First-principles data

When K3Ga2V3O12 in C2/c is calculated with r2SCAN+U, the shear modulus is 46 GPa and the E-modulus is 119 GPa.
When Th3P4-type Zr3N4 (temperature: 300, carriers: electrons, doping: 19) is calculated with r2SCAN meta-GGA, the second-best-axis μ_n at room temperature computed with AMSET is 364 cm²/(V s), the ratio of POP to total scattering rate for electrons in the pristine crystal at room temperature is 97 %, the Fröhlich scattering rate for electrons in the pristine material at room temperature is 10.9 per ps, the μ_e (n = 10¹⁹ cm⁻³, 300 K, AMSET) is 321 cm²/(V s), the electrical conductivity at an electron concentration of 10¹⁹ cm⁻³ and 300 K (AMSET) is 515 S/cm and the maximum n-type power factor along the best axis at room temperature (AMSET) is 19.8 μW/(cm K²).
When ordered Na2In0.5Ga1.5BiSb7 in Pm (temperature: 300) is calculated with Boltzmann equation in PET-MAD, on a structure that the potential relaxed and DFT didn't, the relative coherence contribution to the lattice thermal conductivity at room temperature (BTE, machine-learned potential) is 16.93 %, the 4ph share of the total scattering rate of heat-carrying phonons at room temperature (phonon BTE with an ML potential) is 16.4 %, the thermal-conductivity-weighted median phonon mean free path at room temperature from the BTE with a machine-learning interatomic potential is 8.7 nm, the κ_ph(300 K) along a from Boltzmann transport with a machine-learned force field is 0.31 W m-1 K-1, the κ_lat along the b axis at room temperature from the phonon Boltzmann equation with a machine-learned potential is 1.19 W m-1 K-1 and the lattice contribution to the c-axis thermal conductivity at room temperature from Boltzmann transport theory with a machine learning potential (MLP) is 0.38 W m-1 K-1.
We ran r2SCAN meta-GGA on Hf2Re4Si5 in Ibam and found that its density is 12.91 g/cm³, its atomization energy per atom is 6.52 eV atom⁻¹ and its N(E_F) is 0.514 per eV per atom.
When Ba2Zr7O16 in R-3 is calculated with r2SCAN meta-GGA, the bulk modulus B is 187 GPa.
When SrIrO3 in Cmcm is calculated with r2SCAN meta-GGA, the site magnetic moment (max.) is 0.40 Bohr magnetons, the magnetization is 0.00 T and the E(lowest non-FM order) − E(FM) is -7 meV per magnetic atom.
We ran HSEsol on Rb2Sn4TeCl8 in I4/m and found that its theoretical band gap is 2.76 eV.
We ran r2SCAN meta-GGA on BaMg3AgIn in P-6m2 (spin-orbit: if heavy) and found that its electron-phonon resistivity at room temperature along the direction of highest conductivity is 19.85 μΩ·cm, its maximum-to-minimum directional resistivity ratio is 1.75, its Ziman resistivity ρ_e-ph at T = 77 K (r²SCAN plus SOC correction, if any) is 5.46 μΩ·cm, its relative increase in electron-phonon resistivity with temperature at room temperature in r²SCAN (spin-orbit correction included, if any) is 0.349 % per K, its electron transport relaxation time τ_tr at room temperature (Drude model, r2SCAN, incl. any SOC correction) is 9.0 fs and its plasma energy ħω_p calculated with r2SCAN, including any SOC shift is 4.43 eV.